{"formula": "Mg3Cd3S4Se2", "sg": "P3m1, No. 156", "case": "biaxially strained by +3% in the (0001) plane", "xc": "GLLB-SC", "hole mass (harmonic mean over directions) [m_e]": 0.600}
{"formula": "CoAu3C6N6", "sg": "P-31m", "xc": "DFT-LDA", "hole mass (harmonic mean over directions) [m_e]": 1.121}
{"formula": "LuSF", "sg": "R-3m, No. 166", "xc": "DFT (PBEsol)", "hole mass (harmonic mean over directions) [m_e]": 0.499}
{"formula": "SiBr4", "sg": "C2/c, No. 15", "xc": "r2SCAN+rVV10", "remark": "doubtful", "hole mass (harmonic mean over directions) [m_e]": 4.671}
{"formula": "Zn3SSeTe", "sg": "Imm2", "case": "+3% uniaxial strain along [010]", "xc": "DFT (PBEsol)", "hole mass (harmonic mean over directions) [m_e]": 0.231, "energy relative to the unstrained cell [meV/atom]": 4.582, "uniaxial stress, positive in tension [GPa]": 2.186}
{"formula": "K2Na2PoS", "sg": "P4/nmm, No. 129", "xc": "r2SCAN meta-GGA", "hole mass (harmonic mean over directions) [m_e]": 0.684}
{"formula": "AgGaS2", "sg": "R-3m", "case": "+0.75% shear strain between [11-20] and [1-100]", "xc": "r2SCAN meta-GGA", "remark": "doubtful", "hole mass (harmonic mean over directions) [m_e]": 0.581}
{"formula": "HgGe2O5", "sg": "P-1, No. 2", "xc": "r2SCAN meta-GGA", "remark": "doubtful", "hole mass (harmonic mean over directions) [m_e]": 2.944}
{"formula": "HfPt2S2Se4", "sg": "Cm, No. 8", "xc": "TASK", "hole mass (harmonic mean over directions) [m_e]": 1.280}
{"formula": "MgCd2Se3", "sg": "P3m1, No. 156", "xc": "PBEsol+D3", "hole mass (harmonic mean over directions) [m_e]": 0.269}
{"formula": "BaLuAgS3", "sg": "Cmcm, No. 63", "case": "biaxially strained by -1% in the (001) plane", "xc": "DFT (PBEsol)", "hole mass (harmonic mean over directions) [m_e]": 0.515}
{"formula": "K4NaLiB2P4", "sg": "Cm, No. 8", "case": "at p = 1 GPa", "xc": "DFT (PBEsol)", "hole mass (harmonic mean over directions) [m_e]": 1.035, "median energy of the optical transitions [eV]": 4.005}